{"formula": "rock-salt InAs", "sg": "#225", "case": "uniaxially strained by -1.5% along [110]", "experimental value": "unstrained InAs (F-43m): density = 5.67 g/cm³", "xc": "DFT (r2SCAN)", "density [g/cm³]": 6.909, "mean distance to the nearest neighbour [Å]": 2.831, "shortest distance from As to its first shell of neighbours [Å]": 2.831, "longest distance from As to its first shell of neighbours [Å]": 2.845, "mean transverse strain [%]": 0.447}
{"formula": "LaLi4In", "sg": "#65", "xc": "DFT (r2SCAN)", "density [g/cm³]": 3.429, "mean distance to the nearest neighbour [Å]": 2.897, "lattice constant a [Å]": 5.543, "lattice constant b [Å]": 10.45, "lattice constant c [Å]": 4.708, "mean distance from the Li site to its first shell of neighbours [Å]": 2.994}
{"formula": "Mo4SnPb3O16", "sg": "#146", "xc": "hybrid DFT (HSE06)", "density [g/cm³]": 5.438, "mean distance to the nearest neighbour [Å]": 1.841, "lattice constant a [Å]": 10.68, "lattice constant c [Å]": 12.79, "mean distance from Sn to its 3 nearest neighbours [Å]": 2.158, "mean distance from Pb to its 3 nearest neighbours [Å]": 2.335}
{"formula": "Sb2Se3", "sg": "#167", "experimental value": "Sb2Se3 (Pnma): density = 5.81 g/cm³ (300 K)", "xc": "DFT (r2SCAN)", "density [g/cm³]": 5.124, "mean distance to the nearest neighbour [Å]": 2.741, "lattice constant a [Å]": 7.510, "lattice constant c [Å]": 19.13, "mean distance from the Sb site to its 6 nearest neighbours [Å]": 2.910}
{"formula": "VGaF3", "sg": "#221", "xc": "hybrid DFT (HSE06)", "density [g/cm³]": 4.141, "mean distance to the nearest neighbour [Å]": 2.244, "lattice constant a [Å]": 4.146, "mean distance from the Ga site to its 12 nearest neighbours [Å]": 2.931}
{"formula": "BaCaCu2P2", "sg": "#164", "xc": "DFT (r2SCAN)", "density [g/cm³]": 4.904, "mean distance to the nearest neighbour [Å]": 2.637, "lattice constant a [Å]": 4.096, "lattice constant c [Å]": 8.538, "mean distance from the Ca site to its 12 nearest neighbours [Å]": 3.045}
{"formula": "KGeTaO5", "sg": "#15", "xc": "DFT (r2SCAN)", "density [g/cm³]": 5.639, "mean distance to the nearest neighbour [Å]": 1.902, "lattice constant a [Å]": 7.045, "lattice constant b [Å]": 9.208, "lattice constant c [Å]": 7.497, "β of the conventional cell [°]": 115.5}
{"formula": "SnGeTe2", "sg": "Pm", "xc": "DFT-PBEsol", "density [g/cm³]": 6.389, "mean distance to the nearest neighbour [Å]": 2.900, "mean distance from Ge to its 6 nearest neighbours [Å]": 3.083, "mean distance from Sn to its 6 nearest neighbours [Å]": 3.077}
{"formula": "Ca4CdCuO6", "sg": "C2/m", "xc": "DFT (r2SCAN)", "density [g/cm³]": 4.502, "mean distance to the nearest neighbour [Å]": 2.087, "lattice constant a [Å]": 5.099, "lattice constant b [Å]": 12.58, "lattice constant c [Å]": 5.068, "β of the conventional cell [°]": 101.3}
{"formula": "RbNaMg2P2", "sg": "#99", "xc": "DFT (r2SCAN)", "density [g/cm³]": 2.413, "mean distance to the nearest neighbour [Å]": 2.840, "lattice constant a [Å]": 4.366, "lattice constant c [Å]": 7.906, "mean distance from the P site to its 4 nearest neighbours [Å]": 2.609}
{"formula": "Cd2Zn4S2TeSe3", "sg": "C2", "xc": "DFT (r2SCAN)", "density [g/cm³]": 5.172, "mean distance to the nearest neighbour [Å]": 2.463, "lattice constant a [Å]": 5.791, "lattice constant b [Å]": 17.53, "lattice constant c [Å]": 5.789, "β of the conventional cell [°]": 90.41}
{"formula": "LaAl", "sg": "#194", "experimental value": "LaAl (Cmcm): density = 5.145 g/cm³ (X-ray density)", "xc": "DFT (r2SCAN)", "density [g/cm³]": 5.172, "mean distance to the nearest neighbour [Å]": 2.970, "lattice constant a [Å]": 4.666, "lattice constant c [Å]": 11.30, "mean distance from the La site to its 6 nearest neighbours [Å]": 3.246}
{"formula": "Sr2KTl3O4", "sg": "#8", "xc": "rVV10", "density [g/cm³]": 6.934, "mean distance to the nearest neighbour [Å]": 2.540, "lattice constant a [Å]": 18.53, "lattice constant b [Å]": 3.685, "lattice constant c [Å]": 6.315, "β of the conventional cell [°]": 98.01}
{"formula": "KCl3", "sg": "#166", "xc": "hybrid DFT (HSE06)", "density [g/cm³]": 1.515, "mean distance to the nearest neighbour [Å]": 2.501}
{"formula": "Sc4BiAs2Te", "sg": "#65", "xc": "DFT (r2SCAN)", "density [g/cm³]": 5.904, "mean distance to the nearest neighbour [Å]": 2.858, "lattice constant a [Å]": 8.093, "lattice constant b [Å]": 11.44, "lattice constant c [Å]": 4.047, "mean distance from Bi to its 6 nearest neighbours [Å]": 2.856}
{"formula": "BaScSb", "sg": "#129", "xc": "DFT-PBEsol", "density [g/cm³]": 5.295, "mean distance to the nearest neighbour [Å]": 3.147, "lattice constant a [Å]": 4.612, "lattice constant c [Å]": 8.964, "mean distance from the Sc site to its 8 nearest neighbours [Å]": 3.120}